Relaxed structures from a DFT study of SiHCl3 adsorbed on Si-terminated tetragonal MoSi2(112) precovered with 8.1 Cl per nm²

They can include metastable forms and reference structures, such as a clean host or a free molecule. Learned potentials proposed many of the starting structures, and made any amorphous part.

A slab (Cl13HMo24Si61), relaxed in rev-vdW-DF2 with the first 48 atoms held:
99
Lattice="12.8556 0 0 -3.222 9.6417 0 0 0 27.5" pbc="T T F"
Si 3.178 3.18 6
Si 9.606 3.18 6
Si -0.039 6.394 6
Si 6.389 6.394 6
Si 3.172 9.608 6
Si 9.6 9.608 6
Si 5.609 2.397 6.673
Si 12.036 2.397 6.673
Si 2.392 5.611 6.673
Si 8.82 5.611 6.673
Si -0.825 8.825 6.673
Si 5.603 8.825 6.673
Mo 1.581 1.583 7.321
Mo 8.009 1.583 7.321
Mo 4.793 4.797 7.321
Mo 11.22 4.797 7.321
Mo 1.576 8.011 7.321
Mo 8.004 8.011 7.321
Si 3.982 0.769 7.968
Si 10.41 0.769 7.968
Si 0.765 3.983 7.968
Si 7.193 3.983 7.968
Si 3.977 7.197 7.968
Si 10.404 7.197 7.968
Si 3.196 3.199 8.641
Si 9.624 3.199 8.641
Si -0.02 6.413 8.641
Si 6.407 6.413 8.641
Si 3.191 9.627 8.641
Si 9.619 9.627 8.641
Mo 5.597 2.385 9.289
Mo 12.024 2.385 9.289
Mo 2.38 5.599 9.289
Mo 8.808 5.599 9.289
Mo -0.836 8.813 9.289
Mo 5.591 8.813 9.289
Si 1.57 1.571 9.937
Si 7.997 1.571 9.937
Si 4.781 4.785 9.937
Si 11.209 4.785 9.937
Si 1.564 7.999 9.937
Si 7.992 7.999 9.937
Si 4 0.787 10.609
Si 10.428 0.787 10.609
Si 0.784 4.001 10.609
Si 7.212 4.001 10.609
Si 3.995 7.215 10.609
Si 10.423 7.215 10.609
Mo 3.198 3.193 11.239
Mo 9.601 3.195 11.229
Mo 3.183 9.618 11.223
Mo -0.025 6.404 11.265
Mo 6.406 6.39 11.282
Mo 9.607 9.612 11.273
Si 5.615 2.369 11.881
Si 2.412 5.602 11.865
Si 8.755 5.659 11.89
Si -0.822 8.825 11.873
Si 5.58 8.831 11.895
Si 12.002 2.378 12.036
Si 8.02 1.611 12.534
Si -1.457 4.739 12.56
Si 1.608 1.611 12.667
Si 4.797 4.771 12.703
Si 1.63 8.055 12.677
Si 8.037 8.025 12.774
Mo 4.013 0.786 13.127
Mo 3.987 7.217 13.11
Mo 10.37 0.798 13.197
Mo 7.228 3.929 13.222
Mo 0.883 4.04 13.175
Mo -2.385 7.232 13.185
Si 3.228 3.11 13.8
Si 0.088 6.405 13.826
Si 6.276 6.68 13.824
Si -3.071 9.553 13.792
Si 9.581 4.837 13.969
Si 2.978 9.345 14.373
Si 5.745 2.204 14.459
Si 9.167 2.597 14.512
Si 2.678 5.524 14.479
Si -0.536 8.713 14.484
Si 5.473 9.001 14.537
Si 11.767 1.36 15.144
Cl 0.008 3.227 15.438
Cl 6.757 5.275 15.389
Cl 9.837 6.371 15.547
Cl 2.403 8.756 16.318
Cl 5.402 2.492 16.504
Cl -0.946 8.896 16.526
Cl 8.894 2.597 16.592
Cl 2.759 5.285 16.554
Cl 5.724 8.571 16.574
H -0.314 5.854 17.027
Cl 11.828 0.701 17.086
Si -0.415 5.761 18.498
Cl 0.06 3.862 19.09
Cl 10.517 6.175 19.067
Cl 0.859 7.092 19.374

A slab (Cl13HMo24Si61), relaxed in rev-vdW-DF2 with the first 48 atoms held:
99
Lattice="12.8556 0 0 -3.222 9.6417 0 0 0 27.5" pbc="T T F"
Si 3.178 3.18 6
Si 9.606 3.18 6
Si -0.039 6.394 6
Si 6.389 6.394 6
Si 3.172 9.608 6
Si 9.6 9.608 6
Si 5.609 2.397 6.673
Si 12.036 2.397 6.673
Si 2.392 5.611 6.673
Si 8.82 5.611 6.673
Si -0.825 8.825 6.673
Si 5.603 8.825 6.673
Mo 1.581 1.583 7.321
Mo 8.009 1.583 7.321
Mo 4.793 4.797 7.321
Mo 11.22 4.797 7.321
Mo 1.576 8.011 7.321
Mo 8.004 8.011 7.321
Si 3.982 0.769 7.968
Si 10.41 0.769 7.968
Si 0.765 3.983 7.968
Si 7.193 3.983 7.968
Si 3.977 7.197 7.968
Si 10.404 7.197 7.968
Si 3.196 3.199 8.641
Si 9.624 3.199 8.641
Si -0.02 6.413 8.641
Si 6.407 6.413 8.641
Si 3.191 9.627 8.641
Si 9.619 9.627 8.641
Mo 5.597 2.385 9.289
Mo 12.024 2.385 9.289
Mo 2.38 5.599 9.289
Mo 8.808 5.599 9.289
Mo -0.836 8.813 9.289
Mo 5.591 8.813 9.289
Si 1.57 1.571 9.937
Si 7.997 1.571 9.937
Si 4.781 4.785 9.937
Si 11.209 4.785 9.937
Si 1.564 7.999 9.937
Si 7.992 7.999 9.937
Si 4 0.787 10.609
Si 10.428 0.787 10.609
Si 0.784 4.001 10.609
Si 7.212 4.001 10.609
Si 3.995 7.215 10.609
Si 10.423 7.215 10.609
Mo 3.198 3.193 11.239
Mo 9.601 3.195 11.229
Mo 3.183 9.618 11.223
Mo -0.025 6.404 11.265
Mo 6.406 6.39 11.282
Mo 9.607 9.612 11.273
Si 5.615 2.369 11.881
Si 2.412 5.603 11.866
Si 8.755 5.659 11.89
Si -0.822 8.825 11.873
Si 5.58 8.831 11.895
Si 12.002 2.378 12.036
Si 8.021 1.611 12.534
Si -1.457 4.739 12.56
Si 1.608 1.611 12.666
Si 4.797 4.771 12.703
Si 1.63 8.055 12.677
Si 8.037 8.025 12.774
Mo 4.013 0.786 13.127
Mo 3.987 7.217 13.11
Mo 10.37 0.798 13.197
Mo 7.228 3.929 13.221
Mo 0.883 4.04 13.175
Mo -2.385 7.232 13.184
Si 3.229 3.11 13.801
Si 0.087 6.404 13.826
Si 6.276 6.679 13.824
Si -3.071 9.553 13.791
Si 9.58 4.837 13.97
Si 2.978 9.345 14.374
Si 5.747 2.203 14.459
Si 9.166 2.597 14.513
Si 2.679 5.523 14.479
Si -0.536 8.713 14.484
Si 5.474 9.002 14.537
Si 11.767 1.36 15.144
Cl 0.009 3.226 15.438
Cl 6.756 5.275 15.389
Cl 9.837 6.372 15.546
Cl 2.402 8.756 16.319
Cl 5.403 2.492 16.504
Cl -0.947 8.894 16.526
Cl 8.895 2.598 16.592
Cl 2.764 5.287 16.554
Cl 5.723 8.571 16.574
H -0.31 5.833 17.023
Cl 11.828 0.702 17.087
Si -0.417 5.742 18.494
Cl 0.105 3.858 19.094
Cl 10.502 6.107 19.051
Cl 0.818 7.109 19.372

A slab (Cl13HMo24Si61), relaxed in rev-vdW-DF2 with the first 48 atoms held:
99
Lattice="12.8556 0 0 -3.222 9.6417 0 0 0 27.5" pbc="T T F"
Si 3.178 3.18 6
Si 9.606 3.18 6
Si -0.039 6.394 6
Si 6.389 6.394 6
Si 3.172 9.608 6
Si 9.6 9.608 6
Si 5.609 2.397 6.673
Si 12.036 2.397 6.673
Si 2.392 5.611 6.673
Si 8.82 5.611 6.673
Si -0.825 8.825 6.673
Si 5.603 8.825 6.673
Mo 1.581 1.583 7.321
Mo 8.009 1.583 7.321
Mo 4.793 4.797 7.321
Mo 11.22 4.797 7.321
Mo 1.576 8.011 7.321
Mo 8.004 8.011 7.321
Si 3.982 0.769 7.968
Si 10.41 0.769 7.968
Si 0.765 3.983 7.968
Si 7.193 3.983 7.968
Si 3.977 7.197 7.968
Si 10.404 7.197 7.968
Si 3.196 3.199 8.641
Si 9.624 3.199 8.641
Si -0.02 6.413 8.641
Si 6.407 6.413 8.641
Si 3.191 9.627 8.641
Si 9.619 9.627 8.641
Mo 5.597 2.385 9.289
Mo 12.024 2.385 9.289
Mo 2.38 5.599 9.289
Mo 8.808 5.599 9.289
Mo -0.836 8.813 9.289
Mo 5.591 8.813 9.289
Si 1.57 1.571 9.937
Si 7.997 1.571 9.937
Si 4.781 4.785 9.937
Si 11.209 4.785 9.937
Si 1.564 7.999 9.937
Si 7.992 7.999 9.937
Si 4 0.787 10.609
Si 10.428 0.787 10.609
Si 0.784 4.001 10.609
Si 7.212 4.001 10.609
Si 3.995 7.215 10.609
Si 10.423 7.215 10.609
Mo 3.197 3.194 11.24
Mo 9.601 3.194 11.229
Mo 3.183 9.618 11.226
Mo -0.026 6.404 11.261
Mo 6.406 6.39 11.282
Mo 9.608 9.612 11.275
Si 5.615 2.369 11.88
Si 2.412 5.602 11.866
Si 8.756 5.658 11.891
Si -0.822 8.826 11.873
Si 5.58 8.83 11.895
Si 12.003 2.377 12.035
Si 8.019 1.611 12.535
Si -1.46 4.739 12.556
Si 1.608 1.612 12.668
Si 4.796 4.773 12.704
Si 1.629 8.057 12.682
Si 8.039 8.025 12.773
Mo 4.013 0.787 13.129
Mo 3.985 7.217 13.113
Mo 10.372 0.797 13.196
Mo 7.227 3.93 13.219
Mo 0.88 4.041 13.172
Mo -2.382 7.231 13.183
Si 3.225 3.119 13.802
Si 0.085 6.404 13.816
Si 6.276 6.678 13.82
Si -3.067 9.554 13.795
Si 9.581 4.832 13.972
Si 2.99 9.361 14.368
Si 5.731 2.221 14.458
Si 9.16 2.591 14.511
Si 2.638 5.549 14.485
Si -0.529 8.706 14.487
Si 5.481 8.998 14.537
Si 11.77 1.367 15.143
Cl -0.003 3.24 15.442
Cl 6.764 5.278 15.384
Cl 9.843 6.373 15.538
Cl 2.429 8.792 16.324
Cl 5.382 2.52 16.503
Cl -0.915 8.815 16.535
Cl 8.862 2.561 16.585
Cl 2.644 5.327 16.562
Cl 5.748 8.554 16.571
Cl 11.837 0.713 17.09
Cl -1.313 5.003 18.437
Cl 8.268 5.649 18.741
Si 10.112 5.899 19.594
Cl -2.348 7.898 19.751
H 10.117 5.285 20.935

A slab (Cl13HMo24Si61), relaxed in rev-vdW-DF2 with the first 48 atoms held:
99
Lattice="12.8556 0 0 -3.222 9.6417 0 0 0 27.5" pbc="T T F"
Si 3.178 3.18 6
Si 9.606 3.18 6
Si -0.039 6.394 6
Si 6.389 6.394 6
Si 3.172 9.608 6
Si 9.6 9.608 6
Si 5.609 2.397 6.673
Si 12.036 2.397 6.673
Si 2.392 5.611 6.673
Si 8.82 5.611 6.673
Si -0.825 8.825 6.673
Si 5.603 8.825 6.673
Mo 1.581 1.583 7.321
Mo 8.009 1.583 7.321
Mo 4.793 4.797 7.321
Mo 11.22 4.797 7.321
Mo 1.576 8.011 7.321
Mo 8.004 8.011 7.321
Si 3.982 0.769 7.968
Si 10.41 0.769 7.968
Si 0.765 3.983 7.968
Si 7.193 3.983 7.968
Si 3.977 7.197 7.968
Si 10.404 7.197 7.968
Si 3.196 3.199 8.641
Si 9.624 3.199 8.641
Si -0.02 6.413 8.641
Si 6.407 6.413 8.641
Si 3.191 9.627 8.641
Si 9.619 9.627 8.641
Mo 5.597 2.385 9.289
Mo 12.024 2.385 9.289
Mo 2.38 5.599 9.289
Mo 8.808 5.599 9.289
Mo -0.836 8.813 9.289
Mo 5.591 8.813 9.289
Si 1.57 1.571 9.937
Si 7.997 1.571 9.937
Si 4.781 4.785 9.937
Si 11.209 4.785 9.937
Si 1.564 7.999 9.937
Si 7.992 7.999 9.937
Si 4 0.787 10.609
Si 10.428 0.787 10.609
Si 0.784 4.001 10.609
Si 7.212 4.001 10.609
Si 3.995 7.215 10.609
Si 10.423 7.215 10.609
Mo 3.198 3.194 11.239
Mo 9.601 3.195 11.231
Mo 3.183 9.618 11.225
Mo -0.025 6.403 11.262
Mo 6.405 6.39 11.282
Mo 9.607 9.612 11.274
Si 5.615 2.369 11.881
Si 2.413 5.603 11.865
Si 8.755 5.659 11.89
Si -0.822 8.825 11.873
Si 5.58 8.83 11.895
Si 12.002 2.377 12.035
Si 8.018 1.611 12.536
Si -1.458 4.739 12.557
Si 1.609 1.611 12.665
Si 4.796 4.774 12.704
Si 1.63 8.056 12.682
Si 8.037 8.025 12.774
Mo 4.011 0.787 13.129
Mo 3.985 7.217 13.113
Mo 10.37 0.798 13.197
Mo 7.226 3.93 13.221
Mo 0.882 4.04 13.171
Mo -2.383 7.23 13.182
Si 3.226 3.118 13.8
Si 0.085 6.404 13.817
Si 6.276 6.676 13.823
Si -3.066 9.552 13.794
Si 9.58 4.831 13.97
Si 2.985 9.359 14.37
Si 5.729 2.22 14.459
Si 9.158 2.592 14.513
Si 2.643 5.547 14.485
Si -0.532 8.707 14.491
Si 5.478 8.998 14.537
Si 11.77 1.36 15.143
Cl 0.023 3.223 15.435
Cl 6.763 5.278 15.39
Cl 9.836 6.38 15.538
Cl 2.422 8.787 16.324
Cl 5.375 2.516 16.502
Cl -0.926 8.824 16.537
Cl 8.845 2.558 16.589
Cl 2.65 5.322 16.559
Cl 5.741 8.561 16.571
Cl 11.825 0.728 17.096
H 11.226 4.449 17.441
Si 11.11 4.926 18.831
Cl 9.343 5.937 19.052
Cl -0.182 6.176 19.239
Cl 11.143 3.326 20.1
